An ordered monolayer of the aminosilane C22H49NSi (O-H* + R-SiMe2(NMe2) → O-SiMe2R* + HNMe2, R = octadecyl) on α-Al$_{2}$O$_{3}$(1$\bar{1}$02), hydroxylated with 4.1 singly coordinated (terminal) OH and 4.1 bridging OH per nm² (surface density 2.74 molecules per nm², 2 in each cell) was studied in rev-vdW-DF2 (remark: not checked against measurements), where its reaction energy per molecule (from the uncoated surface and the gas, negative if favourable) equals -2.10 eV and its reaction energy per area (from the uncoated surface and the gas, negative if favourable) equals -5.8 eV/nm².
A Zn atom (bonded to 3 O at 1.85 to 1.92 Å) in gallium zinc oxide (amorphous, 1 Ga per 2 Zn) (quenched, defect-free, sample ID 5) was studied in r²SCAN with semicore states (remark: such values missed their lab check; a learned potential made the glass), where its quadrupole coupling C_Q of ⁶⁷Zn equals 59.3 MHz.
the sublimation 1/2 Zr2(C7H17N2O)2(OiPr)6(s) → ZrC16H38N2O4(g) (C7H17N2O has SMILES CN(C)CC([O-])CN(C)C) (type: molecular crystal, space group: C2/c, Z (primitive): 4, model: ordered (actual crystal disordered)) was studied in r²SCAN-D4//rev-vdW-DF2 (remark: the same calculation in rev-vdW-DF2 missed its lab check on differences between like compounds), where its static sublimation energy (no vibrations) equals 161.8 kJ/mol and its sublimation enthalpy at 298 K (estimated as the static energy minus 2RT) equals 156.8 kJ/mol.
An O atom (of a hydroxyl; neighbours In at 2.23 Å (which has 6 O), In at 2.26 Å (5 O), In at 2.40 Å (6 O); H at 0.984 Å; 0.98 Å from the defect) at interstitial H (charge +1; as a hydroxyl; nearest metals Ga at 2.5 Å, In at 2.6 Å, In at 2.6 Å, In at 2.8 Å and Zn at 3.2 Å) in non-crystalline In–Ga–Zn oxide with [In]:[Ga]:[Zn] = 2:3:1 was studied in r²SCAN with a full core hole (remark: such values missed their lab check; a learned potential made the glass; includes a lasting rearrangement of the glass), where its shift of the onset of the O K-edge absorption (relative to the same atom without the defect) equals 2.45 eV and its shift of the centroid of the O K-edge absorption (relative to the same atom without the defect) equals 0.54 eV.